C16H15FN2Pd in C2/c by r2SCAN+rVV10 => effective mass of electrons 10.00 mₑ
ZrTeS in P6$_3$mc by r2SCAN+rVV10 => plasma energy ħω_p 0.35 eV, √⟨v_F²⟩ 2.23 ×10⁵ m/s, lowest plasma frequency ω$_p$ 0.10 eV, plasma frequency along the direction where it is highest 0.42 eV, ρ × λ (best axis) 774 ×10⁻¹⁶ Ω m²
vanadium trifluoride oxide in P2$_1$2$_1$2$_1$ by r2SCAN+rVV10 => avg. Bader charge (V) 2.48 e, avg. Bader charge (O) -0.78 e, avg. Bader charge (F) -0.57 e
Ca$_{11}$AlSb$_9$ in Iba2 by r2SCAN+rVV10 => splitting of the top two valence bands 0.00 eV